According to HSE06, Ag7TaO6 [R3] has a calculated band gap of 1.54 eV.

At the r²SCAN level, Co2HfSi2 [I4/mmm] ((100)-plane biaxial strain: +3%) shows a calculated band gap of 0.00 eV.

According to HISS, Ti2Ru3Al [P4/mmm] has a calculated band gap of 0.00 eV.

According to revM06, GaAl3N2P2 [Pm] (ε = +4.5% along [001], all other strain components zero) has a calculated band gap of 2.75 eV.